Calculated properties

r²SCAN+rVV10 run on monoclinic SnWS4 (P2/m, No. 10), at 1 GPa finished: near-Fermi-level density of states (DOS, window half-width ≈ 0.2 eV) = 0.265 states/eV per atom
DFT-PBE run on orthorhombic Ga2AlN2Sb (Imm2, No. 44) finished: calculated Eg = 0.00 eV
r²SCAN+rVV10 run on hexagonal TiMoS2Te2 (P-6m2, No. 187), -0.75% biaxial strain in the (0001) plane finished: near-Fermi-level density of states (DOS, window half-width ≈ 0.2 eV) = 0.629 states/eV per atom, spin polarization P close to the Fermi level = 37.06 %, maximum spin magnetic moment on a single atom = 0.215 μ_B
DFT-PBEsol run on rock-salt hafnium(IV) carbide, -3% uniaxial strain along [001] finished: atomic volume = 12.0 A^3/atom
DFT-PBEsol run on trigonal ordered Sc0.5In0.5N (P3m1, No. 156), -3% biaxial strain in the (0001) plane finished: lattice strain Δd/d0 of the (0001) planes = 3.573 %
DFT-PBEsol run on orthorhombic NbMnIrNi (Pmm2, No. 25), -1% uniaxial strain along [100] finished: near-Fermi-level density of states (DOS, window half-width ≈ 0.4 eV) = 0.958 states/eV per atom, maximum spin magnetic moment on a single atom = 2.570 μ_B, strain energy per atom = 1.322 meV atom⁻¹, σ (uniaxial, tension positive) = -2.800 GPa
DFT-r2SCAN run on PbBr2, sheet finished: me* = 0.35 mₑ
Stillinger-Weber (force field) run on trigonal CdHgZnS3 (P3m1, No. 156) finished: lowest optical phonon frequency at Γ (imaginary shown as negative) = 62.79 cm⁻¹
DFT-PBEsol run on trigonal MgZnAsF (P3m1, No. 156) finished: E_f = -1.09 eV/atom
RPBE run on Ni4GeSi3 (R3), -1.5% biaxial strain in the (11-20) plane, other dimensions held finished: calculated Eg = 0.00 eV
DFT-PBEsol run on berlinite (aluminium orthophosphate) (P3_121, No. 152), at 10 GPa finished: calculated Eg = 6.06 eV; vs experimental value: AlPO4 (phase not stated) at ambient pressure: optical gap 8.1 eV
HSE06@PBE run on 1T-SnSe2 (P-3m1), -1.5% biaxial strain in the (0001) plane finished: calculated Eg = 1.01 eV; vs experimental value: SnSe2 (P-3m1): band gap 1.0 eV (n-type)
DFT-PBE run on B3AlN2As2 (P3m1) finished: near-Fermi-level density of states (DOS, window half-width ≈ 0.2 eV) = 0.035 states/eV per atom
DFT-r2SCAN run on cubic MgLi2 (Fd-3m, No. 227), +2% biaxial strain in the (001) plane finished: atomic volume = 20.5 A^3/atom
MACE-MPA-0 (machine-learned potential) run on tetragonal Pb2SbNbO6 (P4/mmm, No. 123) (remark: without LO-TO splitting) finished: highest Γ-point phonon frequency = 543 cm⁻¹
DFT-PBE run on tetragonal TiTaMo6 (P4/mmm, No. 123), at 6 GPa finished: relative volume change = -2.429 %
DFT-HSE06 run on orthorhombic Hf2VTiO8 (C222, No. 21) finished: magnetic moment per atom = 0.08 μB per atom
DFT-r2SCAN run on spinel cadmium aluminum selenide finished: Poisson's ratio from the Hill-averaged bulk and shear moduli = 0.322, speed of sound (longitudinal, polycrystalline) = 4.703 km s⁻¹, shear sound speed (polycrystalline) = 2.408 km s⁻¹, θD^el = 282.9 K
DFT (LDA) run on monoclinic ordered Hf0.5Ti0.5Si2 (C2/m, No. 12) finished: near-Fermi-level density of states (DOS, window half-width ≈ 0.4 eV) = 0.264 states/eV per atom
DFT (LDA) run on orthorhombic BaHfPt2 (Amm2, No. 38) finished: near-Fermi-level density of states (DOS, window half-width ≈ 0.2 eV) = 0.719 states/eV per atom, Fermi-surface average of vF = 3.145 10⁵ m/s
SCAN run on La3Y3TaNbO14 (P1), +0.8% biaxial strain in the (001) plane finished: hole effective mass mh* harmonically averaged over directions = 1.993 mₑ
PET-OMAD-S (machine-learned potential) run on rhombohedral Au4InGe (R3, No. 146) finished: bulk modulus B = 118 GPa
PBE+D3(BJ) run on trigonal W2TiReS8 (P3m1, No. 156) finished: atomic volume = 17.5 A^3/atom
DFT-PBE run on tetragonal Ba2HfVO6 (P4/mmm, No. 123), on the lattice of Ba2TiVO6 finished: magnetic moment per atom = 0.10 μB per atom
SevenNet-0 (machine-learned potential) run on tetragonal MoCo2Al (P4/mmm, No. 123) finished: E_f = -0.22 eV/atom
PET-OMAD-S (machine-learned potential) run on rhombohedral AuCuSn2 (R3, No. 146) finished: lowest optical phonon frequency at Γ (imaginary shown as negative) = 52.16 cm⁻¹
vdW-DF2 run on anatase-type SnO2 (I41/amd), on the lattice of ZrO2 (remark: doubtful: the gap is so narrow that the bands may be inverted) finished: hole effective mass mh* harmonically averaged over directions = 5.115 mₑ
PET-OMAD-S (machine-learned potential) run on InBPSb (R3m) finished: lowest optical phonon frequency at Γ (imaginary shown as negative) = 75.45 cm⁻¹
GFN1-xTB (tight binding) run on ZrTi4N5 (I4/m), -4.5% uniaxial strain along [100], other dimensions held finished: strain energy per atom = 25.68 meV atom⁻¹, σ (uniaxial, tension positive) = -21.52 GPa
PBE+D3(BJ) run on trigonal SnTe2 (tin ditelluride) (P-3m1, No. 164), on the lattice of PtTe2 finished: lowest optical phonon frequency at Γ (imaginary shown as negative) = 164.4 cm⁻¹
DFT-PBEsol run on GaIn3O6 (Pm), +3% uniaxial strain along [100], other dimensions held finished: ⟨dNN⟩ = 2.052 Å, shortest O–neighbor distance in the first coordination shell = 1.885 Å, longest O bond length in the first coordination shell = 2.356 Å
DFT-r2SCAN run on Ba2TiTaO6 (P4/mmm), -2.25% biaxial strain in the (001) plane, other dimensions held finished: near-Fermi-level density of states (DOS, window half-width ≈ 0.2 eV) = 0.219 states/eV per atom